r2SCAN+rVV10 predicts that C8H12N6O4 in P21/c, No. 14 has a distance to the convex hull of 192 meV/atom, a cohesive energy of 4.68 eV per atom and a mass density of 1.53 g/cc.